Simulation summary

formula; symmetry; theory; 2p orbital population per O atom (occupied states); occupied O 2p band centre relative to the VBM [eV]
monoclinic K₂ScCrO₄; P2/m; r2SCAN+U; 5.1; -2.65